First-principles data

Crystal  Space group  System  Theory  QTAIM atomic charge of S in the ground state [e]
α-quartz SiO2  P3221  Mg on Si's site next to S on O's site, charge -2, atom: S with 1 Si at 2.00 Å and 1 Mg at 2.37 Å, part of the defect  r2SCAN meta-GGA  -1.42